Calculations on FrNiInF6 (space group Imma, orthorhombic) with r²SCAN+U yield a sizes of spin moments (with spin-orbit coupling, Ni) of 1.74 μB. Calculations on VCoPt14 (space group P4/mmm) with r2SCAN meta-GGA yield a sizes of spin moments (with spin-orbit coupling, V) of 1.18 μB, a sizes of spin moments (with spin-orbit coupling, Co) of 2.28 μB and a net spin moment (with spin-orbit coupling) of 2.82 μB per formula unit. Calculations on manganese orthostannate (space group Pbam, orthorhombic) with r²SCAN+U yield a sizes of spin moments (with spin-orbit coupling, Mn) of 4.19 μB. Calculations on Na3Pu3VS8 (space group R-3m) with r2SCAN meta-GGA yield a sizes of spin moments (with spin-orbit coupling, Pu) of 4.33 μB, a sizes of spin moments (with spin-orbit coupling, V) of 1.82 μB and a net spin moment (with spin-orbit coupling) of 15.56 μB per formula unit.